crystal  case  theory  remark  lowest segregation energy, referenced to a substitutional site in bulk W (negative values favour segregation) [eV]
Re segregated at the Σ5 (310)[001] symmetric tilt grain boundary in bcc W  solute coverage of one atom per 0.79 nm²  DFT (PBEsol)  the same calculation in r2SCAN missed its lab check  -0.39